Simulation summary

compound & system & functional & remark & result \\
\hline
La segregated at the Σ5 (210)[001] symmetric tilt grain boundary in bcc Mo & one solute atom per 0.89 nm² & PBEsol & only its sign in r2SCAN was checked against measurements & solute-induced change in the work of separation per solute atom in the Rice-Wang model, solute staying where cleavage leaves it (negative = embrittling) -1.83 eV \\
RuAl (CsCl prototype), Σ3 (111)[1-10] symmetric tilt grain boundary, Ge on Al site & one solute atom per 0.62 nm² & RPBE & not checked against measurements; the fracture surfaces are metastable & ΔW_sep per solute atom (Rice-Wang), solute at the most stable site of either fracture surface, negative for embrittlement -0.75 eV \\